First-principles data

monoclinic Be2Ca3Ge4 (C2/m, #12) was studied in r²SCAN, with independent particles, where its thin-film extinction coefficient (k) at λ = 193 nm equals 2.00 and its real part of the film's complex refractive index at 193 nm equals 1.38. Ag2GaBO4 (I-4) was studied in DFT-HSE06, where its magnetic moment equals 0.00 μB/atom. orthorhombic B2Fe (Pnma, #62) was studied in Boltzmann equation in r²SCAN, where its off-diagonal share of the lattice thermal conductivity at 300 K from r2SCAN Boltzmann transport equals 0.40 %, its ratio of κL in the most conductive direction to that in the least conductive at 300 K (Boltzmann transport, r²SCAN) equals 1.13, its smallest principal value of the lattice thermal conductivity tensor at 300 K from the Boltzmann transport equation with r²SCAN equals 50.58 W/(m K), its mean phonon Γ/ω at 300 K (r2SCAN BTE) equals 0.41 % and its lattice thermal conductivity (κxx + κyy + κzz)/3 at 300 K in r2SCAN equals 53.07 W/(m K). rhombohedral AgBiTe2 (R-3m, #166) was studied in rev-vdW-DF2, where its magnetic moment equals 0.00 μB/atom. cubic Ag7Pd (Fm-3m, #225) was studied in DFT-r2SCAN, where its magnetic moment equals 0.00 μB/atom. Cs3MgH5 (I4/mcm) was studied in r²SCAN+rVV10, where its formation energy equals -0.35 eV per atom. Within DFT-r2SCAN, tetragonal InTi2V (P4/mmm, #123) is found to have a maximum local magnetic moment of 1.53 μ_B, a Js of 0.00 T, a magnitude of the spin polarization at the Fermi level of 0.00 % and a ferromagnetic stabilization energy relative to the lowest competing magnetic order of -21 meV per magnetic atom. orthorhombic B4CrTm (Pbam, #55) was studied in DFT-r2SCAN (remark: 4f moments left out), where its maximum local magnetic moment equals 1.56 μ_B, its Js equals 0.00 T, its magnitude of the spin polarization at the Fermi level equals 0.00 % and its ferromagnetic stabilization energy relative to the lowest competing magnetic order equals -205 meV per magnetic atom. Within Boltzmann equation in PET-OMat, on a structure that the potential relaxed and DFT didn't, triclinic Ga2Na4Ni3O10 (P-1, #2) (temperature: 300) is found to have an off-diagonal share of the lattice thermal conductivity at 300 K in an MLIP-based BTE calculation of 8.16 %, a Γ_4ph/Γ_total of heat-carrying modes (300 K, BTE, ML potential) of 3.3 %, a mean free path above which phonons carry half of the heat at 300 K (Boltzmann transport, machine-learned potential) of 20.6 nm, an a-axis lattice thermal conductivity at 300 K (BTE, machine-learned potential) of 7.40 W/(m K), a bb component of the lattice thermal conductivity tensor at 300 K (BTE with MLIP force constants) of 4.80 W/(m K) and a c-axis lattice thermal conductivity at 300 K from the Boltzmann transport equation with a machine-learned potential of 4.70 W/(m K). Within phonons alone in r²SCAN, at 300 K, cubic Rh4Si4Sr3 (I-43m, #217) is found to have an electron mean free path λ at 300 K (r2SCAN, with any SOC correction) of 4.7 nm and a resistivity due to electron-phonon scattering at 300 K of 81.54 μΩ cm. Within DFT-r2SCAN, trigonal Ru3SiV2 (P-3m1, #164) is found to have a G-modulus of 132 GPa and an elastic modulus of 340 GPa. Within anisotropic Eliashberg theory in r²SCAN, rhombohedral CNTi2 (R-3m, #166) is found to have an anisotropic Migdal–Eliashberg critical temperature Tc (r²SCAN, SOC-corrected where applicable) of 2.4 K. SrCaGe (Pnma) was studied in DFT-HSE06, where its theoretical energy gap equals 0.87 eV. Within rev-vdW-DF2, β-SnS (Cmcm) is found to have a formation energy of -0.53 eV per atom. Experiment gives SnS (Pnma) a formation enthalpy of -101.8 kJ/mol (298 K). Within r²SCAN+rVV10, CrPt5 (Cmmm) is found to have a formation energy of -0.24 eV per atom. monoclinic In2S2ScSe2 (C2/m, #12) (spin-unpolarized) was studied in r²SCAN+rVV10, where its V/N equals 24.5 A^3/atom. Within DFT-r2SCAN, rhombohedral N4O3Y3Zr5 (R3m, #160) is found to have a G-modulus of 100 GPa and an elastic modulus of 254 GPa. tetragonal CaO3Ti perovskite was studied in DFT-r2SCAN, where its theoretical density equals 4.04 g/cm^3, its energy above the convex hull of competing phases equals 19 meV/atom and its cohesive energy Ec equals 6.48 eV per atom. In experiments on CaO3Ti (perovskite, Pnma), the density is 4.03 g/cm³ (293 K). Within DFT-r2SCAN, triclinic Ag2CdSe3SiTe(010) surface (P1, #1) is found to have a specific surface energy of 0.28 J/m2. orthorhombic BaCu2S2 was studied in DFT-r2SCAN, where its high-frequency dielectric constant ε∞ (r2SCAN) equals 7.94. AgIn3As2Se2 (P-4m2) was studied in DFT-r2SCAN, where its formation energy equals -0.46 eV per atom. trigonal AlCNSi (P3m1, #156) was studied in DFT-HSE06, where its theoretical energy gap equals 4.41 eV. Within DFT-HSE06, rutile GeO2 is found to have a theoretical energy gap of 3.74 eV. In experiments on GeO2 (P42/mnm), the band gap is 4.6 eV (rutile). monoclinic N3O2Zr8 (C2/m, #12) was studied in anisotropic Eliashberg theory in r²SCAN, where its anisotropic Eliashberg Tc (r2SCAN) equals 3.3 K.